DFT results

Q: What does HSE06 without spin-orbit coupling, averaged at 300 K, over all directions give for zincblende AlP (carriers: holes)?
A: The HSE06 mean hole effective mass without spin-orbit coupling is 0.59 m0.